SiO$_{2}$ on (001)-oriented Si with 1.5% compressive biaxial strain applied, Si atom (bonded to 4 Si at 2.35 to 2.56 Å; 3.5 Å from the defect's centre; 7.6 Å into the Si from the interface) at a Si vacancy (charge 0; 7.7 Å into the Si from the interface) in a stack; HSE06 ΔSCF (remark: atoms' shifts narrowly missed their lab check; one small model of the interface; the frozen core made Si's shifts 12% too large in test molecules); Si 2p BE shift vs. the same atom without the defect 0.20 eV